Simulation summary

- rhombohedral AlLaO3 (R-3c): a fit to the RPA's screening (on r2SCAN's bands) range-separation parameter 1.50 Å⁻¹
- trirutile WCr2O6: r2SCAN+U+rVV10 density 6.86 g cm⁻³, formation energy with respect to competing phases -28 meV atom⁻¹; vs measured: density = 6680 kg/m³
- VIrBe4 (P63mc): r2SCAN ΔH_f -0.52 eV per atom
- Ni2LaSi (R-3m): r2SCAN shear modulus of elasticity 29 GPa, modulus of elasticity 80 GPa
- ordered AlSb0.5P0.5 (P-4m2): HSE06 calculated direct band gap 1.24 eV, density 3.49 g cm⁻³, formation energy with respect to competing phases 77 meV atom⁻¹
- SnSrO2 (Pmmn): evGW0 from r2SCAN lowest direct quasiparticle bandgap at the evGW₀ level 2.63 eV
- hexagonal LiBH4 (P63mc): HSE06 calculated direct band gap 8.49 eV
- Be2MgTe3 (Cc): HSE06 calculated E_g 2.76 eV